Simulation summary

- Y₆As₂SbBi₃ (space group C2/m), uniaxial [100] strain of -1.5%: DFT (PBEsol) cell volume per atom 27.4 A^3/atom
- SnGe5 (space group P21/m): TM D(E) averaged from about 0.4 eV below to about 0.4 eV above EF 0.061 states/eV per atom